First-principles data

compound, space group, theory, remark, highest zone-center phonon frequency [cm⁻¹]
AgCu₆, #12, EAM (force field), without LO-TO splitting, 229
Ni₂MnFe, #123, PET-OMat-S (machine-learned potential), without LO-TO splitting, 269
MgAgN, #62, PET-OMAD-S (machine-learned potential), without LO-TO splitting, 459
SnPtS₂Se₂, #12, PBE+D3(BJ), without LO-TO splitting, 316
ScAlO3, R-3, MACE-MPA-0 (machine-learned potential), without LO-TO splitting, 676
Hf₃C₂N, #139, PET-OMat-S (machine-learned potential), without LO-TO splitting, 615
CoCu₃, #221, MEAM (force field), without LO-TO splitting, 223
Rb₂KScH₆, #225, PET-MAD-S 1.6 (machine-learned potential), without LO-TO splitting, 1497
Ge₃Si₂C, #44, PET-MAD-S 1.6 (machine-learned potential), without LO-TO splitting, 761
Sc4AlN5, C2/m, PET-OMAD-S (machine-learned potential), without LO-TO splitting, 663
ordered PtGe₀.₅Si₀.₅, #26, PBE, without LO-TO splitting, 373
ScCu3In2O6, C2/m, SevenNet-0 (machine-learned potential), without LO-TO splitting, 656
Co₂Cu, #139, SevenNet-l3i5 (machine-learned potential), without LO-TO splitting, 285
CdAl₂HfO₆, #164, MACE-MPA-0 (machine-learned potential), without LO-TO splitting, 860
Hg₃In, #59, PET-OMAD-S (machine-learned potential), without LO-TO splitting, 89
WMo₆, #12, PET-OMAD-S (machine-learned potential), without LO-TO splitting, 249
Ge3STe2, Cm, PBEsol, without LO-TO splitting, 223
CdCuSe₂, #160, MACE-MPA-0 (machine-learned potential), without LO-TO splitting, 171
Ta2NbGe6, C222, SevenNet-0 (machine-learned potential), without LO-TO splitting, 222
GaAl₂AsSb₂, #44, PBEsol, without LO-TO splitting, 347
ordered In₀.₂Ga₀.₈As, #160, MACE-MPA-0 (machine-learned potential), without LO-TO splitting, 250
Al5P2As3, R3m, PBE, without LO-TO splitting, 437
ZnSiCS, #160, PBEsol, without LO-TO splitting, 681
InSbSeTe₂, #160, PET-OMAD-S+D3(BJ) (machine-learned potential), without LO-TO splitting, 183
IrCo, #12, MACE-MPA-0 (machine-learned potential), without LO-TO splitting, 204
ordered Ta₀.₅Nb₀.₅, #11, PBEsol, without LO-TO splitting, 200
Fe₃Co₂, #69, PET-OMat-S (machine-learned potential), without LO-TO splitting, 291
In₂GaAl₂As₅, #160, PET-MAD-S 1.6 (machine-learned potential), without LO-TO splitting, 378
WGeSi, C2/m, PET-OMAD-S (machine-learned potential), without LO-TO splitting, 392
TaNbN, #156, PBEsol, without LO-TO splitting, 559
ordered MoSe₁.₅Te₀.₅, #8, PET-OMat-S+D3(BJ) (machine-learned potential), without LO-TO splitting, 336
ordered Sc₀.₈In₀.₂N, #87, PET-OMAD-S (machine-learned potential), without LO-TO splitting, 551